Computed values

formula & space group & case & method & remark & result \\
\hline
oxygen vacancy occupied by one hydrogen atom in amorphous InGaZnO$_4$ (quench rate 270 K/ps) & - & charge 0, with H bonded to Zn at 1.66 Å, Zn at 1.69 Å, and 2.78 Å from the nearest O & r2SCAN & a learned potential made the glass & Bader charge of H -0.43 e \\
single hydrogen atom at an oxygen vacancy site in amorphous In-Ga-Zn oxide, cation ratio In:Ga:Zn = 1:4:1 & - & charge 0, with H bonded to Ga at 1.57 Å, Zn at 1.66 Å, and 2.24 Å from the nearest O & r2SCAN & a learned potential made the glass & Bader charge of H -0.44 e \\
H-occupied O vacancy in amorphous Ga-Zn oxide with Ga:Zn = 5:1 & - & charge 0, with H bonded to Ga at 1.55 Å, and 2.71 Å from the nearest O & r2SCAN & a learned potential made the glass & Bader charge of H -0.37 e \\
H-occupied O vacancy in amorphous In-Ga oxide with In:Ga = 1:2 & - & charge 0, with H bonded to Ga at 1.54 Å, Ga at 2.08 Å, and 2.28 Å from the nearest O & r2SCAN & a learned potential made the glass & Bader charge of H -0.43 e \\
H interstitial in 5:1:6 (In:Ga:Zn) amorphous In-Ga-Zn oxide & - & charge 0, with H bonded to Ga at 1.78 Å, and 1.94 Å from the nearest O & r2SCAN & a learned potential made the glass & Bader charge of H -0.12 e \\
H-occupied O vacancy in amorphous In-Zn oxide with In:Zn = 1:2 & - & charge 0, with H bonded to Zn at 1.64 Å, Zn at 1.73 Å, and 2.58 Å from the nearest O & r2SCAN & a learned potential made the glass & Bader charge of H -0.41 e \\
H-occupied O vacancy in amorphous Ga-Zn oxide with Ga:Zn = 1:1 & - & charge 0, with H bonded to Zn at 1.58 Å, Zn at 1.71 Å, and 2.51 Å from the nearest O & r2SCAN & a learned potential made the glass & Bader charge of H -0.40 e \\
H interstitial in amorphous In-Zn-O (In:Zn = 1:3) & - & charge 0, with H bonded to Zn at 1.74 Å, Zn at 1.85 Å, In at 2.13 Å, and 2.18 Å from the nearest O & r2SCAN & a learned potential made the glass & Bader charge of H -0.24 e \\
TiB$_2$ & P6/mmm, #191 & interstitial H (H$_{\mathrm{i}}$) diffusion, at the highest saddle for diffusion within the (001) plane, H next to 2 B and 2 Ti & r2SCAN & - & Bader charge on H -0.62 e; H Bader volume 3.4 Å3 \\